- PbCaZrTiO6 (I-4, tetragonal): AM05 volume 12.5 Å³/atom
- RbKSn2O3 (R-3m, rhombohedral): DFT-LDA volume 20.9 Å³/atom
- MoCo2B4(100) surface (Immm, orthorhombic), 6.0 Å thick: GGA-PBE mean distance to the nearest neighbour 1.915 Å, distance between the film's outermost nuclei 4.755 Å, shortest distance between two atoms 1.716 Å
- Cd2SeS (Cm): GGA-PBEsol volume 26.4 Å³/atom
- ZrSnS4 (P2/m, monoclinic), As_S (next to 1 Sn and 2 Zr), substituted fraction x = 1/16: DFT-LDA (remark: doubtful: it includes the strain energy of another functional's geometry) substitution energy 2.11 eV
- MoSeTe (P-6m2, hexagonal): rev-vdW-DF2 lattice constant a 3.416 Å, lattice constant c 13.56 Å
- Al2AsSb (R3m, rhombohedral), neutral H_i, supercell size: 28 atoms: GGA-PBEsol largest shift of a host atom 0.495 Å
- WMo(010) surface (Imma, orthorhombic), 8.9 Å thick: DFT-LDA density of states within about 0.2 eV of the Fermi level 0.819 states/eV per atom